Calculated properties

| Crystal | Space group | Method | Result |
|---|---|---|---|
| PbIn2S4 | Pnma | r²SCAN | principal EFG component Vzz at the Pb site -8.13 ×10²¹ V/m²; EFG asymmetry parameter η at the Pb site 0.85 |
| Rb2CuBr3 | Pnma | r2SCAN+rVV10 | principal EFG component Vzz at the Cu site -1.94 ×10²¹ V/m²; EFG asymmetry parameter η at the Cu site 0.77; Cu quadrupolar coupling magnitude 10.3 MHz; max. NQR freq. (Cu) 5.65 MHz |
| V2Ni8Ge | C2/m | r²SCAN | principal EFG component Vzz at the V site 1.10 ×10²¹ V/m²; EFG asymmetry parameter η at the V site 0.20; V quadrupolar coupling magnitude 1.39 MHz; max. NQR freq. (V) 0.296 MHz; principal EFG component Vzz at the Ge site 2.34 ×10²¹ V/m²; EFG asymmetry parameter η at the Ge site 0.90 |
| KUS3 | Pm-3m | r2SCAN+rVV10 | principal EFG component Vzz at the K site 0.00 ×10²¹ V/m²; principal EFG component Vzz at the U site 0.00 ×10²¹ V/m²; principal EFG component Vzz at the S site -0.143 ×10²¹ V/m²; EFG asymmetry parameter η at the S site 0.00; S quadrupolar coupling magnitude 0.240 MHz; max. NQR freq. (S) 0.120 MHz |